low-density non-crystalline InGaZnO4 (mass density 5.53 g/cm³), O atom (bonded to 3 In and 1 Zn; 3.69 Å from the defect) at interstitial H (charge -1; as a hydroxyl; nearest metals In at 2.6 Å, In at 2.7 Å, In at 2.9 Å, Ga at 3.1 Å and In at 3.3 Å) / r2SCAN (remark: not checked against measurements; a learned potential made the glass; metals trap two of the electrons, and in HSE06 such forms are almost never as stable as charge +1; without the cell's charged background, about 0.2 eV higher per unit of positive charge; with the core hole its sign may differ) / O 1s BE shift (initial state only) vs. mean O BE of the defect-free film -0.12 eV / initial-state O 1s core-level binding energy shift relative to the same atom in the defect-free structure -0.06 eV